First-principles data

According to optB86b-vdW on r2SCAN geometries, iron substituting for ruthenium in RuTi intermetallic (Pm-3m) (element-rich limits at μ_i = μ_i(pure element) or where a vacancy formation energy reaches zero, other compounds neglected) (remark: not checked against measurements) has a Fe impurity formation energy in the Ru-rich limit, referenced to bulk Fe of 0.70 eV and a Fe impurity formation energy in the Ti-rich limit, referenced to bulk Fe of -0.82 eV.
According to r2SCAN on HSE06 geometries, yttrium substituting for zirconium paired with magnesium substituting for zirconium in monoclinic ZrO2 (P2_1/c) (charge 0, spin 1/2, about C1 symmetry, nucleus: O with 1 O at 1.32 Å, 1 Zr at 2.28 Å and 1 Y at 2.40 Å, 1.32 Å from the atom with the most spin) (remark: the sign means little, as η is near 1) has a nuclear quadrupole coupling constant of ¹⁷O of -14.7 MHz.
At the r2SCAN+rVV10 level, the etch step *PdBr + *Br → PdBr2(g) (the Pd is an adatom, and takes Br from the terrace) on Pd(111) with 1.0 Br per nm² on its terrace (1.05 nm² cell) (remark: another form of the site takes a further ligand with no barrier; r2SCAN+rVV10's magnetism here may be an artefact; the saddle may be that of another motion) shows a ZPE(TS) − ZPE(IS) of -0.01 eV.
According to PBEsol on r2SCAN geometries, zinc diffusion via vacancies in nickel silicide (Ni3Si) (Pm-3m) (substitutional on the Ni site, paired with V_Ni) (remark: the same calculation in r2SCAN missed its lab check; an upper bound) has a diffusion activation energy at constant vacancy concentration of 0.95 eV.